Mg2Al4Si5O18 (space group Cccm)
functional: HSE06 hybrid DFT
high-frequency dielectric constant: 2.27
refractive index n: 1.51
optical birefringence: 0.004
reflectance in the transparent region below the gap: 0.041
αel: 27.6 Å³ per formula unit
measured: refractive index = 1.5 (cordierite), size of the birefringence = 0.01 (cordierite)

CsLiHgS₂ (space group Cmme)
functional: r2SCAN+rVV10
u_rms(Cs) along a at 298 K: 0.165 Å
b-axis RMS displacement of Cs at 298 K: 0.154 Å
root mean square atomic displacement (Cs, ∥ c, 298 K): 0.169 Å
u_rms(Li) along a at 298 K: 0.144 Å
b-axis RMS displacement of Li at 298 K: 0.161 Å
root mean square atomic displacement (Li, ∥ c, 298 K): 0.150 Å